Crystal	Space group	Functional	Remark	Mixing enthalpy with respect to Immm VSn3O8 and Immm Nb3VO8 [meV/atom]
Nb1 O8 Sn2 V1	Immm	DFT (r2SCAN)	doubtful: the cell and its end members may not have kept one structure	-40.59
Nb2 O8 Sn1 V1	Imm2	LAK	doubtful: it includes the strain energy of another functional's geometry	5.825